formula	space group	case	theory	remark	result	observed
ZnTe	P63mc	(10-10) surface, 7.4 Å film	DFT-LDA	-	ionization energy 5.35 eV	ZnTe (cubic): ionisation energy 5.76 eV (298 K, photoelectric threshold)
BaPtZn	P-6m2	(11-20) surface, 4.4 Å film	HISS	doubtful: it includes the strain energy of another functional's geometry	surface energy per unit area 0.57 J m-2	-
In2TeSe	P-3m1	sheet, 2 layers	rMS-RPBEl	-	CBM depth below vacuum 4.33 eV	-
YSI	-	2D form	SCAN+rVV10	-	CBM depth below vacuum 3.70 eV	-
Y3CuAg2Al3	P-62m	-	r²SCAN	-	theoretical energy band gap 0.00 eV	-
Nb2Cu3Al	P63/mmc	(10-10) surface, 12.8 Å film	GGA-PBEsol	-	surface energy per unit area 2.18 J m-2	-
HfTiInN	P-3m1	-	r²SCAN+SOC	doubtful: it includes the strain energy of another functional's geometry	E_f -1.16 eV/atom	-
Ca₂RhPd₃Ge₄	P-4m2	-	vdW-DF3-opt1	-	elastic tensor component C33 160.1 GPa; elastic tensor component C44 39.70 GPa; ν (Hill average) 0.353	-
Ba₂UMnS₅O	I4mm	-	SOGGA	-	E_f -1.70 eV/atom	-
MgPb₂Sn₃Te₆	C2/m	-	GGA-PBEsol	-	shear modulus (VRH average) 26.48 GPa; Hill Young's modulus E_H 66.62 GPa; ν (Hill average) 0.258	-
Pb₄Sn₂Se₃Te₃	P1	V_Pb⁰ center (site 4 of 4), 24-atom simulation cell	HSE	-	theoretical largest eigenvalue gap in the neighborhood of the Fermi level 0.368 eV; theoretical highest occupied to lowest unoccupied eigenvalue gap 0.104 eV	-
UVC₂(100) slab	Pnma	8.3 Å thick film	GGA-PBEsol	-	mean nearest-neighbor separation 2.052 angstrom; z_max − z_min of the slab's atomic positions 7.143 angstrom; min. internuclear distance 1.891 angstrom	-